Task: estimate the r2SCAN + spin-orbit coupling result for conduction-band electrons in half-Heusler TiIrSb (F-43m, #216) (remark: The undoped crystal's own electrons and holes change the coefficient by 10 μV/K or more up to 10¹⁹ per cm³ at 900 K, and the second set's often at heavier doping and lower temperature too. Those values hang on the gap, and on giving electrons and holes the same relaxation time. HSE06 gives these bands a gap of 1.59 eV).
Answer: Seebeck coefficient at 300 K and a carrier concentration of 1e+18 cm⁻³ -542 μV/K, Seebeck coefficient at 300 K and a carrier concentration of 1e+19 cm⁻³ -346 μV/K, Seebeck coefficient at 300 K and a carrier concentration of 1e+20 cm⁻³ -165 μV/K and Seebeck coefficient at 300 K and a carrier concentration of 1e+21 cm⁻³ -71 μV/K